DFT results

crystal & symmetry & system & theory & remark & result \\
\hline
dissociation of adsorbed SiH$_{3}$Cl into adsorbed SiH$_{3}$ and Cl on the Si/Ti-terminated Ti$_{5}$Si$_{3}$(0001) surface & - & - & RPBE//rev-vdW-DF2 & its magnetic state may differ from rev-vdW-DF2's; the program warned about an electronic state; an earlier saddle may be higher; it probably has a faster way to split; no saddle, and the path may rise further & energy of the proposed path's top above the adsorbed reactant 0.03 eV; energy of the proposed path's top relative to the gas-phase reactant -1.68 eV \\
monoclinic HfO2 & P21/c & interstitial Ni, charge +1, spin 1/2, about Ci symmetry, nucleus: Ni with 4 O at 1.98 to 1.99 Å and 2 Hf at 2.47 to 2.48 Å, part of the defect and with the most spin & HSE06 hybrid DFT & transition-metal guests' couplings missed their lab check; much of the isotropic part may be the PAW potential's error; the orbital term is left out, and may be large & isotropic ⁶¹Ni hyperfine coupling a 128 MHz \\
silylation channel of the gas-phase HfCl$_{4}$ + SiHCl$_{3}$ reaction leading to Hf(SiCl$_{3}$)Cl$_{3}$ + HCl & - & - & r2SCAN-D4//ωB97X-D3(BJ) & not checked against measurements; the saddle lies below the separated products & activation enthalpy at 298 K (from separated reactants, singlet path) 184.1 kJ/mol \\
gas-phase reaction TiF(OH)3 → TiF(OH)2 + OH & - & - & a collision-limit estimate on PBE0-D3(BJ) & not checked against measurements & log10 of an upper bound on the high-pressure rate constant in s⁻¹ (200 °C) -29.0; log10 of an upper bound on the high-pressure rate constant in s⁻¹ (300 °C) -20.8; log10 of an upper bound on the high-pressure rate constant in s⁻¹ (400 °C) -15.0 \\
atomic H adsorbed on Al-terminated θ-CuAl2(001) precovered with 4.8 N(CH3)2 per nm² & - & 1.46 nm² cell & r2SCAN+rVV10//rev-vdW-DF2 & the same calculation in rev-vdW-DF2 missed its lab check on clean surfaces; the surface itself rearranges; the search may have missed a lower arrangement of the layer & formation energy (against H2(g)) -0.04 eV; change in adsorption energy from the clean surface (positive if weaker) 0.04 eV \\
a single Co adatom on bare AlN(10-10) & - & - & transition-state theory on PBEsol with r2SCAN+rVV10's prefactor & the same calculation in r2SCAN+rVV10 missed its lab check on barriers; assumes that the spin changes freely along the path; functionals disagree on its spin & rate per path of hopping in the easiest direction (25 °C) 13 s⁻¹; rate per path of hopping in the easiest direction (100 °C) 2400 s⁻¹; rate per path of hopping in the easiest direction (250 °C) 930000 s⁻¹; rate per path of hopping in the easiest direction (400 °C) 2.5e+07 s⁻¹ \\
reaction Ru(CH2CHCHCH2)(PhEt)* → Ru(CH2CHCHCH2)* + PhEt* on Ru(0001) precovered with 1.3 PhEt per nm² & - & 1.59 nm² cell, PhEt: ethylbenzene & harmonic transition-state theory on RPBE//rev-vdW-DF2 & an earlier saddle may be higher; may be too fast, as any rise to the separated fragments isn't counted & log10 of the reaction probability per collision from the gas (300 °C, if the layer doesn't block it) -11.8 \\
amorphous SiO$_{2}$ film surface with an areal OH density of 4.1/nm² & - & reaction MoF6 → MoF5* + F* at a full inhibitor layer of butylphosphonic acid (bound by BuPO3H2 + OH* → PC4H10O3* + H2O; 3.4 per nm²), less one molecule per cell,, supercell area of 1.45 nm² & r2SCAN+rVV10 & an unconfirmed saddle; one patch of a glass that a learned potential made; the slab has a lower form & Bader charge of the reacting O atom at the transition state -1.55 e; Bader charge of the reacting Si atom at the transition state 3.37 e; Bader charge of the reacting Mo atom at the transition state 3.15 e; Bader charge of the reacting F atom at the transition state -0.71 e \\
anatase TiO$_{2}$:V,N (1 V replacing Ti, 1 N replacing O, 8-formula-unit cell) & - & energetically most favorable arrangement found, no external stress, Cm space group, axes of the anatase parent cell with a ≤ b & DFT (PBEsol) & not checked against measurements & lattice constant a 3.749 Å; lattice constant b 3.819 Å; lattice constant c 9.440 Å; volume per formula unit 33.80 Å³; largest deviation of a cell angle from 90° 0.3 degrees \\
uncovered (110) face of molybdenum & - & C atom (in CH3; bonded to 3 H, and to 3 Mo of the surface) of reacted SiMe3(NMe2) (split into C4H12NSi (on Mo) and CH3 (on Mo)), surface coverage 0.89 nm⁻² & r2SCAN ΔSCF on r2SCAN+rVV10 geometries & its lab check passed, but had no case like this; other products may be lower & core-level C 1s binding energy (from the Fermi level, calibrated to one measured line) 284.25 eV \\
Ir(111) with adsorbed CHCHCHCHCHO & - & - & rev-vdW-DF2 & this method missed its lab check; some starts fell apart, so it may be short-lived & formation energy (against CH4(g), H2O(g) and H2(g)) 4.41 eV \\
cubic SrTiO$_{3}$ & Pm$\bar{3}$m & germanium incorporated on the titanium sublattice & r2SCAN meta-GGA & this charge state isn't settled & distance from the Ge atom to its nearest neighbour, O (charge +2) 1.79 Å; displacement of the Ge atom from the lattice site (charge +2) 0.23 Å; distance from the Ge atom to its nearest neighbour, O (charge +1) 1.87 Å; displacement of the Ge atom from the lattice site (charge +1) 0.06 Å \\
conversion of the SiCl$_{3}$OC(CH$_{3}$)(CHC(CH$_{3}$)(O)) adsorbate to acetylacetonate and SiCl$_{3}$ adspecies at the Si-terminated (011) face of PtSi (Miller indices for a unit cell with b < a < c) & - & acac: acetylacetonate & harmonic transition-state theory on RPBE//rev-vdW-DF2 & only an estimate, as no saddle converged & log10 of the backward rate constant in s⁻¹ (300 °C, per site at unit coverages) -3.7; log10 of the reaction probability per collision from the gas (300 °C) -9.3 \\
gas-phase reaction Cr(CO)5(CNMe) → Cr(CO)4(CNMe) + CO & - & CNMe: methyl isocyanide & a collision-limit estimate on ωB97M-V//PBE0-D3(BJ) & not checked against measurements & log10 of an upper bound on the high-pressure rate constant in s⁻¹ (200 °C) 1.9; log10 of an upper bound on the high-pressure rate constant in s⁻¹ (300 °C) 5.0; log10 of an upper bound on the high-pressure rate constant in s⁻¹ (400 °C) 7.1 \\
process BCl$_{2}$(OSiH$_{3}$)(g) + e⁻ → BCl$_{2}$(g) + SiH$_{3}$O⁺(g, rearranged) + 2e⁻ & - & - & ωB97M-V//ωB97X-D3(BJ) & not checked against measurements & thermochemical threshold energy at 0 K 12.59 eV \\
Al3 Sc1 & Pm$\bar{3}$m & unsupported Ø 1.3 nm nanowire with [100] axial orientation, made, 32 atoms/cell, cell formula Al$_{24}$Sc$_{8}$ & r2SCAN meta-GGA & - & density of states at the Fermi level 0.301 states/(eV atom) \\
HfCl$_{4}$ adsorbed on bare θ-TaN(0001), ending in Ta & - & molecular adsorption, coverage 1.12 nm⁻² & r2SCAN+rVV10 & partly dissociated, with a bond stretched by over 18%; the surface is metastable, as it has a lower form; at best metastable, as a reacted form is lower in r2SCAN+rVV10 & net Bader charge on the adsorbate -1.14 e; work function change on adsorption -0.29 eV \\
B1 N1 & F$\bar{4}$3m & Sn_N at the (111) intrinsic stacking fault, charge state -1 & r2SCAN meta-GGA & not checked against measurements & segregation energy (on the site nearest the fault plane, negative if bound, from the side of the polar fault on which the guest's energy is lower) -0.439 eV \\
Pd2Si & P-62m & Pd-Si divacancy & DFT (PBEsol) & not checked against measurements; may depend on the cell's size; the crystal distorts easily, so it may depend on the cell & binding energy (positive if they attract) (Si vacancy and Pd vacancy) 0.06 eV \\
amorphous-like RuO$_{2}$ layer on Ru(0001) with 3.8 surface OH per nm² (modelling Ru's native oxide) & - & reaction O-H* + Hf(NMe2)4 → O-Hf(NMe2)3* + HNMe2 (Hf(NMe2)4 = tetrakis(dimethylamido)hafnium) at a full inhibitor layer of (dimethylamino)trimethylsilane (bound by SiMe3(NMe2) + H* → SiC3H9* + C2H7N; 2.5 per nm²), less one molecule per cell,, supercell area of 1.57 nm² & r2SCAN+rVV10 & not checked against measurements; one patch of a glass that a learned potential made; the top may be a constrained point on the way into the layer & transition-state energy (relative to the separated reactants) -0.29 eV; shift of the transition-state energy by the inhibitor (inhibited less uninhibited surface, each at its best site) 3.04 eV \\
B3 AlAs & - & arsenic monovacancy complexed with a hydrogen interstitial, energetically preferred configuration in each charge state & HSE06 hybrid DFT & a charge isn't stable at this strain; not checked against measurements & transition level above the valence band top at -2% biaxial strain in the (001) plane in the most favourable orientation (0/-1) 2.077 eV \\
hydroxyl-covered α-Al$_{2}$O$_{3}$(0001) surface bearing 15.3 bridging OH groups nm⁻² & - & reaction O-H* + SiH3(NiPr2) → O-SiH3* + HNiPr2 (first ligand exchange), surface supercell of 1.37 nm² & transition-state theory on ωB97M-V//r2SCAN+rVV10 & r2SCAN+rVV10 missed its lab check on barriers & log10 of the rate constant of crossing the barrier in s⁻¹ (from the adsorbed state, 100 °C) -2.3; log10 of the rate constant of crossing the barrier in s⁻¹ (from the adsorbed state, 200 °C) 0.7; log10 of the rate constant of crossing the barrier in s⁻¹ (from the adsorbed state, 300 °C) 2.7; log10 of the rate constant of crossing the barrier in s⁻¹ (from the adsorbed state, 400 °C) 4.0 \\
α-PbO2-type TiO2 with 2 Te for Ti in 8 formula units & - & one quasi-random cell, stress-free, space group Pc & HSE06 on r2SCAN+rVV10 geometries & not checked against measurements; the α-PbO2-type cell's phonons weren't tested & computed band gap 2.75 eV \\
dissociation of adsorbed Al(CH$_{3}$)ClF into adsorbed Al(CH$_{3}$)F and Cl on the Al/Ir-terminated IrAl(110) surface & - & - & RPBE//rev-vdW-DF2 & - & activation barrier from the adsorbed reactant 0.39 eV; energy of the transition state relative to the gas-phase reactant -0.76 eV \\